First-principles data

Calculations on beta-NiAl (compare: mixture) with RPBE against the same mixture yield a RPBE formation energy with respect to the mixture of competing phases of -51 meV/atom.
Calculations on Fe7O10 in P-1 with r2SCAN+U yield an average volume per atom of 10.4 A^3/atom.
Calculations on BaAlF5 in P41 with a learned potential, which relaxed it where DFT didn't yield a volume from machine-learning force field relaxation without DFT refinement of 14.38 A^3/atom, a ΔEf (MLIP-only relaxation) of -4.048 eV per atom and an energy relative to competing phases after MLIP-only relaxation of 59 meV/atom.
With an optimally tuned hybrid (PBE-based), we obtain for trigonal Ba3 Hf2 O9 Sn1 in P3̄m1 an optimally tuned short-range exact-exchange fraction of 24.9 % and a quadratic spread of the Wannier function used to tune the functional of 1.46 Å².